With HSEsol+SOC, we obtain for the (1 1 0) cadmium fluoride surface in P4_2/mnm (d_slab = 10.8 Å) a valence band maximum below the vacuum level of 9.27 eV. Experimentally, CdF2 (Fm-3m) has an ionisation energy of 11.7 eV (photoemission threshold, Ar-sputtered and annealed surface, UPS).

Calculations on Ge incorporated on the In sublattice (Ge_In) in chalcopyrite silver indium telluride (25% Ge-doped) with DFT (LDA) yield a calculated gap between the highest occupied and lowest unoccupied levels of 0.000 eV.

Calculations on AgVF6 in C2/m with hybrid DFT (HSE06) yield a calculated band-gap energy of 2.08 eV.

With r2SCAN+SOC, we obtain for Ge incorporated on the C sublattice (Ge_C) (site 4 of 6) in tantalum niobium vanadium carbide Ta4NbV3C8 in Pmm2 (site fraction 1/16) a substitutional energy of 4.25 eV.

Calculations on a neutral Hf-on-Sb antisite in HfTiSb in P4/nmm (24-atom cell) with hybrid DFT (HSE06) yield an electronic density of states near the Fermi level (within about 0.4 eV) of 0.605 states/eV per atom.

Calculations on Pt incorporated on the Al sublattice (Pt_Al) (site 2 of 2) in D022 titanium trialuminide (site fraction 1/27) with hybrid DFT (HSE06) yield an electronic density of states near the Fermi level (within about 0.4 eV) of 0.410 states/eV per atom.

Calculations on the (0001) Ni3Sn-type UPt3 surface (d_slab = 7.4 Å) with DFT (r2SCAN) (remark: doubtful: the cell isn't fully relaxed) yield a surface formation energy of 1.38 J m-2.

Calculations on the hafnium tin oxide HfSnO4 in P2/c with DFT (r2SCAN) yield a cell volume per atom of 12.1 A^3/atom.

With hybrid DFT (HSE06), we obtain for a neutral Ga vacancy defect (Vac_Ga) in HfCo2Ga intermetallic in Fm-3m (32-site supercell) an electronic density of states near the Fermi level (within about 0.4 eV) of 0.588 states/eV per atom, a spin polarization near E_F of -42.08 %, a M_tot per cell of 18.75 μ_B and a maximum atom-resolved spin moment of 1.607 μ_B.

With DFT (PBEsol), we obtain for a neutral Ge vacancy (site 3 of 3) in La2MnAu3Ge4 in P-4m2 (30-atom cell) an electronic density of states near the Fermi level (within about 0.4 eV) of 0.500 states/eV per atom, a spin polarization near E_F of -9.05 %, a M_tot per cell of 11.36 μ_B and a maximum atom-resolved spin moment of 3.702 μ_B.

With SevenNet-l3i5 (machine-learned potential), we obtain for the (1 1 0) facet of Sc4PdIn3 intermetallic in P4/mmm (d_slab = 4.6 Å) a surface formation energy of 0.71 J m-2.

Calculations on Ti4RuCoCu2 intermetallic in P4mm with PET-OMat-S (machine-learned potential) yield a formation energy per atom of -0.19 eV per atom.

With DFT (LDA), we obtain for the (11-20) surface of V4AlC2P in P-6m2 (4.4 Å film) an electronic density of states near the Fermi level (within about 0.2 eV) of 0.737 states/eV per atom.

With DFT (r2SCAN), we obtain for Ni2V2O7 in C2/c (remark: not the ground state) a calculated band-gap energy of 1.40 eV.

Calculations on a (100) thin film of niobium nickel arsenide NbNiAs (~9 Å thick, outermost As replaced by Sb) with hybrid DFT (HSE06) yield a calculated band-gap energy of 0.00 eV.

Calculations on the (11-20) GaAl3BAs5 surface in R3m (d_slab = 7.8 Å) with MS-PBEl yield a CBM depth below vacuum of 4.09 eV.